monoclinic Pd2Cu2Sn [C2/m, #12], +2% biaxial strain in the (001) plane by rev-vdW-DF2 -> near-Fermi-level density of states (DOS, window half-width ≈ 0.2 eV) 0.397 states/eV per atom
tetragonal VCu2Ge [I4/mmm, #139] by OFR2 (remark: doubtful: it includes the strain energy of another functional's geometry) -> formation energy 0.09 eV atom⁻¹
monoclinic CaSO3 [P21/c, #14] by r²SCAN -> calculated direct gap E_g,dir 5.480 eV
orthorhombic BaLa2Hg4 [Immm, #71] by SevenNet-l3i5 (machine-learned potential) (remark: without LO-TO splitting) -> highest phonon wavenumber at q = 0 (without LO–TO splitting) 102 cm^-1
monoclinic Cu2CaSiS3Se [Cm, #8] by vdW-DF3-opt1 -> direction-averaged hole mass m_h (harmonic mean) 0.656 m₀
cubic LiZrCoSi [F-43m, #216] by r2SCAN-L -> calculated E_gap 1.28 eV
NbAs [I41md], -1.5% uniaxial strain along [110] by r²SCAN -> strain energy 4.317 meV atom⁻¹, σ_uniaxial (tensile > 0) -5.123 GPa
orthorhombic AgCuHgGeS4 [Ama2, #40] by r²SCAN -> volume 21.8 Å^3/atom
tetragonal RhPdP [P4/nmm, #129] by LDA -> near-Fermi-level density of states (DOS, window half-width ≈ 0.2 eV) 0.157 states/eV per atom
tetragonal Ti2CoCu [I4/mmm, #139] by EAM (force field) -> volume 14.6 Å^3/atom
rhombohedral Cs2K2HgSb2 [R-3m, #166] by GGA-PBEsol -> formation energy -0.44 eV atom⁻¹
body-centered tetragonal NbO2 [I41/a, #88], -0.5% biaxial strain in the (001) plane by GGA-PBEsol (remark: without LO-TO splitting) -> highest phonon wavenumber at q = 0 (without LO–TO splitting) 759 cm^-1